Calculated properties

We ran SevenNet-l3i5 (machine-learned potential) on tetragonal Heusler CoRh2Sb and found that its formation energy per atom is -0.21 eV per atom.